Calculated properties

With PW6B95-D3(BJ)//ωB97X-D3(BJ), we obtain for RhH(CO)4 + NH2 → Rh(CO)4 + NH3 (abstraction, gas phase) (remark: the same calculation in ωB97M-V missed its lab check on activation energies) an activation enthalpy at 298 K (from separated reactants, doublet path) of -4.7 kJ/mol.

With CCSD(T)//ωB97X-D3(BJ), we obtain for the gas-phase protolysis Al(C2H5)3 + PH3 → Al(C2H5)2(PH2) + C2H6 (remark: the same calculation in ωB97M-V missed its lab check on activation energies) an activation enthalpy at 298 K (from separated reactants, singlet path) of 76.9 kJ/mol.

With ωB97M-V//ωB97X-D3(BJ), we obtain for the vapor-phase ligand metathesis of SiH2(CH3)2 with BH3 giving SiH3CH3 and BH2CH3 (remark: not checked against measurements) an activation enthalpy at 298 K (from separated reactants, singlet path) of 48.5 kJ/mol.

Calculations on the gas-phase reaction of Ru(CH2CHCH2)2 with NH3 giving the oxidative-addition product RuH(CH2CHCH2)2(NH2) with ωB97M-V//ωB97X-D3(BJ) (remark: this method missed its lab check on activation energies) yield an activation enthalpy at 298 K (from separated reactants, singlet path) of 20.2 kJ/mol.

With ωB97M-V//ωB97X-D3(BJ), we obtain for the vapor-phase ligand metathesis of ZrHF3 with SiH4 giving ZrH2F2 and SiH3F (remark: not checked against measurements; the saddle lies below the separated products) an activation enthalpy at 298 K (from separated reactants, singlet path) of 94.5 kJ/mol.

With PW6B95-D3(BJ)//ωB97X-D3(BJ), we obtain for the vapor-phase abstraction reaction of B(CH3)3 with chlorine atoms producing B(CH2)(CH3)2 and HCl (remark: the same calculation in ωB97M-V missed its lab check on activation energies; a lower saddle may exist) an activation enthalpy at 298 K (from separated reactants, doublet path) of -28.7 kJ/mol.

With ωB97M-V//ωB97X-D3(BJ), we obtain for the protolytic elimination of HBr from MoBr4 + CH3OH to form Mo(CH3O)Br3 in the gas phase (remark: this method missed its lab check on activation energies; the saddle lies below the separated products) an activation enthalpy at 298 K (from separated reactants, triplet path) of 5.0 kJ/mol.

Calculations on the gas-phase reaction Hf(CH3O)(MeCp)2(CH3) + cyclo[OSiH2OSiH2OSiH2] → Hf(OSiH2OSiH2OSiH2(cyclo[C(CH3)CHCHCHCH]))(CH3O)(MeCp)(CH3) (second reactant: a molecular model of a siloxane ring of three Si; surface modeled: silica) with PBE0-D3(BJ)//ωB97X-D3(BJ) (remark: not checked against measurements; a far lower saddle may exist) yield an activation enthalpy at 298 K (from separated reactants, singlet path) of 150.4 kJ/mol.

With CCSD(T)//ωB97X-D3(BJ), we obtain for the gas-phase protolysis MoH3Cl + H2 → MoH4 + HCl (remark: the same calculation in ωB97M-V missed its lab check on activation energies; the saddle lies below the separated products; its basis overbinds saddles with such heavy atoms, so the barrier is probably too low) an activation enthalpy at 298 K (from separated reactants, triplet path) of 128.9 kJ/mol.

With r2SCAN-D4//ωB97X-D3(BJ), we obtain for the gas-phase abstraction Rh(EtCp)(CO)2 + O → Rh(cyclo[C(CHCH3)CHCHCHCH])(CO)2 + OH (remark: the same calculation in ωB97M-V missed its lab check on activation energies) an activation enthalpy at 298 K (from separated reactants, triplet path) of -86.6 kJ/mol.

Calculations on the gas-phase ligand exchange SiH2I2 + Si(CH3)3(N(CH3)2) → SiH2IN(CH3)2 + SiI(CH3)3 with PBE0-D3(BJ)//ωB97X-D3(BJ) (remark: not checked against measurements) yield an activation enthalpy at 298 K (from separated reactants, singlet path) of 82.4 kJ/mol.

With ωB97M-V//ωB97X-D3(BJ), we obtain for the gas-phase protolysis MoHCp2(OH) + H2O → MoCp2(OH)2 + H2 (remark: this method missed its lab check on activation energies) an activation enthalpy at 298 K (from separated reactants, singlet path) of 190.7 kJ/mol.

Calculations on the gas-phase reaction Zr(N(CH3)2)4 + H → Zr(CH3NCH2)(N(CH3)2)3 + H2 with ωB97M-V//ωB97X-D3(BJ) (remark: this method missed its lab check on activation energies) yield an activation enthalpy at 298 K (from separated reactants, doublet path) of 10.1 kJ/mol.

With PW6B95-D3(BJ)//ωB97X-D3(BJ), we obtain for the protolytic elimination of H2 from GeH3OH + H2O to form GeH2(OH)2 in the gas phase (remark: the same calculation in ωB97M-V missed its lab check on activation energies) an activation enthalpy at 298 K (from separated reactants, singlet path) of 156.8 kJ/mol.

Calculations on the gas-phase abstraction Rh(Me-amd)(CO)2 + O → Rh(CH3NC(CH2)NCH3)(CO)2 + OH (Me-amd: N,N'-dimethylacetamidinate) with PBE0-D3(BJ)//ωB97X-D3(BJ) (remark: the same calculation in ωB97M-V missed its lab check on activation energies; the saddle lies below the separated products) yield an activation enthalpy at 298 K (from separated reactants, triplet path) of -35.7 kJ/mol.

Calculations on the gas-phase abstraction Cu(dmap)2 + OH → Cu(CH3N(CH3)CHCH(CH3)O)(dmap) + H2O (dmap: 1-dimethylamino-2-propoxide) with r2SCAN-D4//ωB97X-D3(BJ) (remark: the same calculation in ωB97M-V missed its lab check on activation energies; spin-contaminated) yield an activation enthalpy at 298 K (from separated reactants, singlet path) of -53.3 kJ/mol.

Calculations on Pt(CH3)2(CO)2 + OH → Pt(CH2)(CH3)(CO)2 + H2O (abstraction, gas phase) with PBE0-D3(BJ)//ωB97X-D3(BJ) (remark: the same calculation in ωB97M-V missed its lab check on activation energies) yield an activation enthalpy at 298 K (from separated reactants, doublet path) of -15.5 kJ/mol.

Calculations on the oxidative-addition channel of the gas-phase Rh(acac)(CO) + H2S reaction leading to RhH(acac)(SH)(CO) (acac: acetylacetonate) with ωB97M-V//ωB97X-D3(BJ) (remark: this method missed its lab check on activation energies) yield an activation enthalpy at 298 K (from separated reactants, singlet path) of -95.8 kJ/mol.

With CCSD(T)//ωB97X-D3(BJ), we obtain for the gas-phase protolysis Ta(CH3)2Cl2F + HF → Ta(CH3)Cl2F2 + CH4 (remark: the same calculation in ωB97M-V missed its lab check on activation energies; its basis overbinds saddles with such heavy atoms, so the barrier is probably too low) an activation enthalpy at 298 K (from separated reactants, singlet path) of 16.2 kJ/mol.

Calculations on the protolytic elimination of CH3OH from Hf(CH3O)3(OH) + H2O to form Hf(CH3O)2(OH)2 in the gas phase with CCSD(T)//ωB97X-D3(BJ) (remark: the same calculation in ωB97M-V missed its lab check on activation energies; the saddle lies below the separated products; its basis overbinds saddles with such heavy atoms, so the barrier is probably too low) yield an activation enthalpy at 298 K (from separated reactants, singlet path) of -13.5 kJ/mol.

Calculations on the gas-phase abstraction Ir(EtCp)(CO)2 + O → Ir(cyclo[C(CHCH3)CHCHCHCH])(CO)2 + OH with ωB97M-V//ωB97X-D3(BJ) (remark: this method missed its lab check on activation energies) yield an activation enthalpy at 298 K (from separated reactants, triplet path) of -29.0 kJ/mol.

Calculations on the vapor-phase ligand metathesis of MoBr4 with SiH2I2 giving MoBr3I and SiH2BrI with PW6B95-D3(BJ)//ωB97X-D3(BJ) (remark: not checked against measurements) yield an activation enthalpy at 298 K (from separated reactants, triplet path) of 53.3 kJ/mol.

Calculations on the protolytic elimination of HBr from BBr3 + (CH3)2NNH2 to form BBr2NHN(CH3)2 in the gas phase with PW6B95-D3(BJ)//ωB97X-D3(BJ) (remark: the same calculation in ωB97M-V missed its lab check on activation energies) yield an activation enthalpy at 298 K (from separated reactants, singlet path) of -5.7 kJ/mol.

With PBE0-D3(BJ)//ωB97X-D3(BJ), we obtain for the protolytic elimination of HCl from WCl2F3 + HF to form WClF4 in the gas phase (remark: the same calculation in ωB97M-V missed its lab check on activation energies; the saddle lies below the separated products; strong spin-orbit coupling is left out) an activation enthalpy at 298 K (from separated reactants, doublet path) of -20.2 kJ/mol.